orthorhombic Mg5In3 (Cmmm, orthorhombic); optB86b-vdW; D_calc 4.26 g/cm3; energy relative to competing phases 0 meV atom⁻¹; DOS at EF 0.40 per eV per atom
Bi(N3)3 (P-1), (010) surface; r2SCAN+D4; ionization potential 7.31 eV
rhombohedral Li3Cd2In3 (R3m, rhombohedral); r2SCAN; magnetic moment 0.00 μB per atom
rhombohedral ScBe3As3 (R-3, rhombohedral); r2SCAN+rVV10; D_calc 4.29 g/cm3; energy relative to competing phases -16 meV atom⁻¹; atomisation energy per atom 4.19 eV atom⁻¹
rhombohedral La3YO6 (R-3, rhombohedral); HSE06; calculated smallest direct gap 5.40 eV; calculated energy gap including spin-orbit interaction 5.37 eV; D_calc 5.75 g/cm3; energy relative to competing phases 1 meV atom⁻¹
monoclinic NiVO4 (C2/c, monoclinic); HSE06; calculated bandgap energy 2.19 eV
orthorhombic Ti4SiN2 (Cmcm, orthorhombic); isotropic Eliashberg theory in r2SCAN; superconducting transition temperature from isotropic Eliashberg theory 0.6 K
orthorhombic Na2AgP (Cmcm, orthorhombic), (110) face; r2SCAN+rVV10; surface energy 0.56 J m-2
In2AlAsSe3 (P1), temperature: 300; r2SCAN+rVV10; κph ∥ c (300 K, BTE, r2SCAN) 5.43 W m⁻¹ K⁻¹
tetragonal MgCdGe2P4 (I-4, tetragonal), (105) face; r2SCAN (remark: may be polar); surface energy 0.89 J m-2
V2OF5 (P1); r2SCAN, quasi-harmonic to first order; r2SCAN-calculated mean Grüneisen constant at room temperature 0.42; constant-volume thermal pressure coefficient at room temperature from the r2SCAN functional 1.11 MPa/K
monoclinic RbHS3 (P2_1, monoclinic); BSE on r2SCAN; sulfur K-edge XANES linear dichroic signal 0.48 Mb; BSE core-exciton binding energy of the first S K-edge peak 2.7 eV
MnCo8 (I4/mmm); r2SCAN+rVV10; maximum local magnetic moment 3.43 μ_B; magnetization 2.11 T; abs(P(EF)) 53 %; energy advantage of parallel spin alignment over the best alternative arrangement 88 meV per magnetic atom
trigonal KV2I6 (P-31m, trigonal); r2SCAN (remark: the magnetic order is undecided); magnetic moment 0.56 μB per atom
LaCdAsO (P4/nmm), carriers: holes; PBEsol, with the gap widened to HSE06's; high-frequency dielectric constant with the band gap corrected to the HSE06 value 9.1; static dielectric constant ε0 with a scissor correction to the HSE06 gap 29.4
orthorhombic Au3AsTe4 (Pmn2_1, orthorhombic); r2SCAN+rVV10; formation energy per atom 0.07 eV atom⁻¹